Compound  Symmetry  System  Theory  Remark  Result
Sc4MnRu  Pmmn  -  PET-OMat-S (machine-learned potential)  -  Hill-averaged shear modulus GH 30.51 GPa; aggregate Young's modulus Y (VRH) 79.48 GPa; Poisson's ratio (Hill) 0.302; longitudinal acoustic velocity (polycrystalline average) 4.758 km/s; transverse acoustic velocity vT in polycrystalline form 2.531 km/s; Debye temperature from elastic constants 312.7 K
ordered Hf0.25Zr0.75O2  I-42m  under biaxial strain of +1.5% in the (100) plane, other dimensions fixed  r²SCAN  -  average distance from each atom to its closest neighbor 2.065 Å; minimum first-shell distance around O 2.047 Å; d_max from O to its first coordination shell 2.091 Å
indium bismuthide  P4/nmm  -  r²SCAN+rVV10  doubtful: the k-mesh, or the interpolation on it, may be too coarse  density of states N(E) averaged over approximately EF ± 0.2 eV 0.232 states/eV per atom; avg. Fermi velocity vF 6.160 10⁵ m/s
Hf3WCo2Ge3  Amm2  -  HLE17  -  density of states N(E) averaged over approximately EF ± 0.2 eV 0.554 states/eV per atom
LiAgIn2Se4  Aem2  -  optB88-vdW  doubtful: it includes the strain energy of another functional's geometry  ΔEf -0.6 eV per atom
Nb2Co2GaBi  I-42d  -  r²SCAN  doubtful  effective mass of electrons 1.27 m_0
HfFeCoIn  F-43m  -  PBEsol  -  density of states N(E) averaged over approximately EF ± 0.2 eV 0.321 states/eV per atom; avg. Fermi velocity vF 2.277 10⁵ m/s; Hill-averaged shear modulus GH 101.2 GPa; aggregate Young's modulus Y (VRH) 256.5 GPa; second-order elastic constant C11 301.4 GPa; second-order elastic constant C12 125.1 GPa
RhRu4Ni3  P2/m  -  vdW-DF3-opt2  -  average volume per atom 13 Å³/atom